tetragonal FeIr4In3 (P4/mmm, No. 123), using the FeIr4Al3 cell parameters by MACE-MPA-0 (machine-learned potential) => G_VRH 98.18 GPa, E_VRH 274.6 GPa, C11 671.4 GPa, C12 238.4 GPa, C13 437.3 GPa, C33 481.2 GPa